[GGA-PBE] LuRuGe [Pnma]: magnetic moment = 0.00 μ_B/atom
[r²SCAN+rVV10] LiBi₂AuSe₄ [C2/c, #15]: magnetic moment = 0.00 μ_B/atom
[r²SCAN+U] CsMnCrF₆ [P4₁22, #91]: magnetic moment = 0.00 μ_B/atom
[r²SCANh] Li₄MgNi₃O₈ [R3̄m, #166]: magnetic moment = 0.12 μ_B/atom
[r²SCAN] Mg2Rh3Bi [P-3m1]: magnetic moment = 0.00 μ_B/atom
[r²SCAN] KOsO2Cl2 [C2221]: magnetic moment = 0.00 μ_B/atom
[r²SCAN] Sn₆SiO₈ [F4̄3m, #216]: magnetic moment = 0.00 μ_B/atom
[r²SCAN] Rb₂TiF₆ [P6₃mc, #186]: magnetic moment = 0.00 μ_B/atom
[r²SCAN] K₃BiV₂O₈ [P3̄m1, #164]: magnetic moment = 0.00 μ_B/atom
[r²SCAN] W₆Co₁₆Si₇ [Fm3̄m, #225]: magnetic moment = 0.59 μ_B/atom
[r²SCAN+D4] IO₂F [Pnma, #62]: magnetic moment = 0.00 μ_B/atom
[r²SCAN] FeCoNi₂Al₄ [P4/mmm, #123]: magnetic moment = 0.44 μ_B/atom